SnWO5 (Pmn21) | revTPSS (remark: doubtful: it includes the strain energy of another functional's geometry) | energy of formation -1.69 eV per atom
AgPAsI (Pmm2) | PET-OMAD-S (machine-learned potential) (remark: doubtful: it relaxed to a cell whose proportions differ from the given one's by over 8%) | elastic Debye temperature 176.8 K
ZrMoSeSTe2 (P3m1) | rev-vdW-DF2 | density of states within about 0.2 eV of the Fermi level 0.523 states/eV per atom
ordered Mg0.25Cd0.5Zn0.25O (P3m1), (10-10) biaxial strain, ε = +2.4% | SevenNet-l3i5 (machine-learned potential) | volume 14.9 Å³ per atom
RbLi2BaSe4 (I4mm) | PET-OMat-S (machine-learned potential) (remark: without LO-TO splitting) | top optical phonon 411 cm⁻¹
4H-SiC (P63mc), +1% uniaxial strain along [0001] | HSE06@PBE | calculated smallest direct gap 4.368 eV [experimental value: unstrained SiC (cubic, F-43m): smallest direct gap = 6.0 eV (300 K)]
NaKNiF4 (I4mm), (001) biaxial strain, ε = +1.2% | MACE-MPA-0 (machine-learned potential) | energy relative to the unstrained cell 1.107 meV/atom | mean in-plane stress, positive in tension 0.974 GPa
MgNiFe4O8 (F-43m) | PBEsol | density 5.513 g/cm³ | mean distance to the nearest neighbour 1.915 Å | lattice constant a 8.059 Å | mean distance from the Fe site to its 6 nearest neighbours 1.918 Å
Zr2Ti2CoPt (C2/m), +1% biaxial strain in the (100) plane | PBEsol | density of states within about 0.2 eV of the Fermi level 0.939 states/eV per atom | energy relative to the unstrained cell 2.038 meV/atom | mean in-plane stress, positive in tension 2.113 GPa
Ni3Sb (R-3m), keeping the Ni3Ru lattice | PBE | mean distance to the nearest neighbour 2.469 Å | mean distance from the Sb site to its 12 nearest neighbours 2.608 Å
AlMoGeN (P-6m2), at 1.5 GPa | LDA | volume 13.0 Å³ per atom
NiCuAl2 (R3m) | r2SCAN | density of states within about 0.2 eV of the Fermi level 0.430 states/eV per atom
Co2Ni3Si10 (R-3m), under uniaxial strain of +1.5% in the [0001] direction | PBEsol | lattice constant a 3.761 Å | lattice constant c 47.00 Å | density 4.975 g/cm³ | mean distance to the nearest neighbour 2.297 Å | shortest distance from Ni to its first shell of neighbours 2.306 Å | longest distance from Ni to its first shell of neighbours 2.396 Å
ordered InSe0.5S0.5, ultrathin sheet, both in-plane lattice constants changed by +1.5% | HSE06@PBE | calculated smallest direct gap 2.078 eV
cubic strontium molybdate(IV), keeping the BaMoO3 lattice | SevenNet-0 (machine-learned potential) | elastic constant C11 136.7 GPa | elastic constant C12 142.1 GPa | elastic constant C44 31.57 GPa
InGaO3 (Cm), under uniaxial strain of +1.6% in the [001] direction | PBEsol | longest distance from O to its first shell of neighbours 2.179 Å | mean transverse strain -0.699 %